Formula  Space group  Case  Functional  Work function Φ [eV]
IrPt<sub>2</sub> (001) surface  Immm, no. 71  4.2 Å thick layer  DFT-PBE  5.46